Calculated properties

1. CH3CH2CH2(ads) → CH3CH2CH(ads) + H(ads) on NiSi(111) with mixed Ni/Si termination: optB88-vdW//rev-vdW-DF2 (remark: the same calculation in rev-vdW-DF2 missed its lab check; the barrier may be too low, as DFT didn't follow the whole path) reaction barrier measured from the adsorbed reactant 1.42 eV
2. Si3Ge (P-4m2) with Al on 2.08% of the Ge sites (2.5×10²⁰ cm⁻³), ordered alloy, periodic array of neutral dopants, at the undoped r2SCAN lattice, no spin-orbit coupling: LAK on r2SCAN geometries (remark: not checked against measurements) impurity scattering potential for holes (rms matrix element times cell volume) at q = 0.40 Å⁻¹ and 0.08 eV from the valence band edge 220 eV Å³
3. gaseous BCl(Me-amd), name: chloro(N,N'-dimethylacetamidinato)boron: ωB97M-V//ωB97X-D3(BJ) (remark: not checked against measurements) AEA 0.51 eV
4. AlRu [Pm-3m], point defect Ag_Ru, chemical potentials bounded by the elemental phases or spontaneous vacancy formation, competing compounds not considered: PBEsol on r2SCAN geometries (remark: not checked against measurements) solution energy of Ag under Ru-rich conditions, relative to bulk Ag 0.45 eV, solution energy of Ag under Al-rich conditions, relative to bulk Ag -0.81 eV
5. gas-phase dissociation Hf(vinyl)Cl3⁻ → Hf(vinyl)Cl2 + Cl⁻: ωB97M-V//ωB97X-D3(BJ) (remark: not checked against measurements) E_diss at 0 K 2.58 eV
6. bare Mo(110), reaction Hf(MeCp)2Me(OMe) → Hf(MeCp)2Me* + OMe* (Hf(MeCp)2Me(OMe) = methoxo(methyl)bis(methylcyclopentadienyl)hafnium), 1.12 nm² cell: optB88-vdW//r2SCAN+rVV10 (remark: not checked against measurements; other bonds change too) E(adsorbed products) − E(separated reactants), with the surface annealed -2.46 eV
7. ZrO2:Ba,Mo (6.25 and 6.25 cat%, respectively) in the monoclinic P21/c phase, cell and ions relaxed to zero stress, single Zr28Ba2Mo2O64 SQS cell: LDA mean static dielectric constant at fixed strain 24.9, lowest principal static dielectric constant at constant strain 20.4, median principal value of the static relative permittivity tensor, constant strain 25.3, greatest principal value of the static relative permittivity tensor at zero strain change 28.8
8. gaseous CF3OO, name: trifluoromethylperoxyl radical: ωB97M-V//ωB97X-D3(BJ) O 2p character of the orbital vacated on vertical ionization 91 %, rms radius of the hole orbital for vertical ionization 1.1 Å
9. Cl2 adsorbed on Si(100)-(2×1), with one H on each dimer atom, coverage 0.85 per nm², intact: rev-vdW-DF2//r2SCAN+rVV10 (remark: not checked against measurements; at best metastable, as a reacted form is lower in r2SCAN+rVV10) adsorption energy (negative if bound) -0.29 eV
10. gaseous Al(CH3CH(CH2)CH3)2I: PBE0-D3(BJ) d(Al-C), central atom to ligand 1.954 Å, d(Al-I), central atom to ligand 2.506 Å, intrinsic atomic orbital charge of the central Al atom 0.91 e, Bader charge of the central Al atom 2.23 e
11. monoclinic (P21/c) Hf0.5Zr0.5O2, clamped to the polar phase's (011) plane at -1% biaxial strain, in its own lowest orientation, one quasi-random Hf16Zr16O64 cell: r2SCAN (remark: not checked against measurements) mean static dielectric constant at fixed strain 22.8, static permittivity normal to the film (at fixed strain, with its long axis at about 45° to the film's normal, its twofold axis in the film's plane and the normal within its acute angle) 19.3, one third of the trace of the optical dielectric tensor 4.70, lowest principal static dielectric constant at constant strain 16.6, median principal value of the static relative permittivity tensor, constant strain 23.9, greatest principal value of the static relative permittivity tensor at zero strain change 27.8
12. the gas-phase dissociative electron attachment e⁻ + AlMe(NH2)2 → Al(NH2)2 + CH3⁻: r2SCAN-D4//ωB97X-D3(BJ) (remark: not checked against measurements) 0 K thermochemical threshold energy 3.48 eV
13. PtCoO2 [R-3m], r2SCAN-relaxed structure: r2SCAN v_F (Fermi-surface average) 10.5 ×10⁵ m/s
14. gas-phase dissociative ionization e⁻ + CH2CHO → CH2=C=O + H⁺ + 2 e⁻, parent molecule: vinoxy radical: PBE0-D3(BJ)//ωB97X-D3(BJ) (remark: not checked against measurements) 0 K thermochemical threshold energy 15.18 eV
15. bare GaN(10-10), F atom (bonded to Ga of the surface) of reacted HF (split into F (on Ga) and H (on N)), coverage 1.01 per nm²: HSE06 ΔSCF on r2SCAN+rVV10 geometries (remark: its lab check passed, but had no case like this; other products may be lower) E_B(F 1s) (adsorbate-free surface E_vac = 0, calibrated to one experimental line) 688.57 eV
16. Σ89 (994)[1-10] symmetric tilt grain boundary in bcc Ta: RPBE (remark: the same calculation in r2SCAN missed its lab check; may depend on the cell's size) grain-boundary energy, γ_GB 1.269 J/m^2